NiMoP (space group P-62m, no. 189) by DFT (r2SCAN) → ρ 8.47 g/cm³, energy relative to competing phases -43 meV atom⁻¹, energy of cohesion 5.14 eV per atom, total density of states (TDOS) at EF 0.79 per eV per atom; vs measured: density 8.26 g/cm³ (ordered Fe2P (C22) type, measured density)
Bi2Cs4O5 (space group P-1, no. 2) by r2SCAN+rVV10 → ρ 6.10 g/cm³, energy relative to competing phases 25 meV atom⁻¹, energy of cohesion 3.55 eV per atom
WNaO3 (space group Cmcm, no. 63) by DFT (r2SCAN) → ρ 7.19 g/cm³, energy relative to competing phases 43 meV atom⁻¹, energy of cohesion 5.76 eV per atom, total density of states (TDOS) at EF 0.18 per eV per atom
LaC9 (space group R-3m, no. 166), without spin polarization by r2SCAN+D4 → ρ 3.94 g/cm³, total density of states (TDOS) at EF 0.225 per eV per atom
Zn2Ni4Si6H (space group Cmm2, no. 35), without spin polarization by DFT (r2SCAN) → ρ 5.48 g/cm³, energy of cohesion 4.20 eV per atom, total density of states (TDOS) at EF 0.238 per eV per atom
Nb10S18F3 (space group P3m1) by r2SCAN+rVV10 → ρ 3.69 g/cm³, energy relative to competing phases 59 meV atom⁻¹, energy of cohesion 5.50 eV per atom, total density of states (TDOS) at EF 0.21 per eV per atom
Al2Cu2Te3S (space group C2, no. 5) by r2SCAN+rVV10 → ρ 5.04 g/cm³, energy relative to competing phases 33 meV atom⁻¹, energy of cohesion 3.80 eV per atom
TaSiAs (space group P4/nmm, no. 129) by r2SCAN+rVV10 → ρ 9.84 g/cm³, energy relative to competing phases -50 meV atom⁻¹, energy of cohesion 5.98 eV per atom, total density of states (TDOS) at EF 0.24 per eV per atom
ScHf2Ge4VSe12 (space group Pm) by r2SCAN+rVV10 → ρ 5.61 g/cm³, energy relative to competing phases 58 meV atom⁻¹, energy of cohesion 4.46 eV per atom, total density of states (TDOS) at EF 0.17 per eV per atom
NiSmSb2 (space group P4/nmm, no. 129) by DFT (r2SCAN) → ρ 8.16 g/cm³, energy relative to competing phases 50 meV atom⁻¹, total density of states (TDOS) at EF 0.59 per eV per atom
Zr2MoSi4As2 (space group I4/mmm) by DFT (r2SCAN) → ρ 5.78 g/cm³, energy relative to competing phases 173 meV atom⁻¹, energy of cohesion 5.18 eV per atom, total density of states (TDOS) at EF 0.29 per eV per atom
RaTe (space group Pm-3m) by r2SCAN+rVV10 → ρ 7.33 g/cm³, energy relative to competing phases 104 meV atom⁻¹, energy of cohesion 3.98 eV per atom
Ca2LiSi3 (space group Fmmm, no. 69) by DFT (r2SCAN) → ρ 2.23 g/cm³, energy relative to competing phases 28 meV atom⁻¹, energy of cohesion 3.78 eV per atom, total density of states (TDOS) at EF 0.20 per eV per atom
Nb6SnO16 (space group C2/c, no. 15) by DFT (r2SCAN) → ρ 5.41 g/cm³, energy relative to competing phases 0 meV atom⁻¹, energy of cohesion 6.57 eV per atom
In2Se5 (space group P2_1/m, no. 11) by r2SCAN+rVV10 → ρ 5.19 g/cm³, energy relative to competing phases 50 meV atom⁻¹, energy of cohesion 3.12 eV per atom
tungsten ditelluride (space group Pmn2_1, no. 31) by r2SCAN+rVV10 → ρ 9.20 g/cm³, energy relative to competing phases -70 meV atom⁻¹, energy of cohesion 4.55 eV per atom, total density of states (TDOS) at EF 0.13 per eV per atom; vs measured: density 9.43 g/cm³